DFT results

Within r2SCAN ΔSCF on r2SCAN+rVV10 geometries, an N atom (bonded to H, C and N, and to Ta of the surface) of intact adsorbed benzotriazole on distorted cubic TaN(100) without adsorbates (θ = 0.65 nm⁻²) (remark: not checked against measurements; the thin slab distorts; the surface is metastable, as it has a lower form; the slab is probably too thin, so it may be 0.4 eV off) is found to have a core-level N 1s binding-energy shift (relative to N bonded to H, C and N in gaseous benzotriazole, after adding the adsorbate-free surface's work function) of -2.88 eV, an initial-state part of the N 1s shift (relative to N bonded to H, C and N in gaseous benzotriazole, after adding the adsorbate-free surface's work function) of -0.25 eV and a final-state (screening) part of the N 1s shift (relative to N bonded to H, C and N in gaseous benzotriazole, after adding the adsorbate-free surface's work function) of -2.63 eV.

An N atom (in C8H24N4Ta; bonded to 2 C and Ta; accepting an H bond from N; one of 4 alike) of the adsorbed product of the step N-H* + Ta(NMe2)5 → N-Ta(NMe2)4* + HNMe2 on β-Si3N4 (0001) with surface densities of 6.0 nm⁻² for NH2 and 6.0 nm⁻² for NH (θ = 0.67 nm⁻²) was studied in r2SCAN ΔSCF on r2SCAN+rVV10 geometries (remark: not checked against measurements; the product may have lower forms), where its N 1s core-level shift vs. N bonded to 2 C and Ta in gas-phase Ta(NMe2)5, averaged over 5 such atoms equals -1.25 eV, its initial-state N 1s chemical shift relative to N bonded to 2 C and Ta in gaseous PDMAT, averaged over 5 such sites equals -0.40 eV and its final-state contribution to the N 1s core-level shift vs. N bonded to 2 C and Ta in gas-phase Ta(NMe2)5, averaged over 5 such atoms equals -0.85 eV.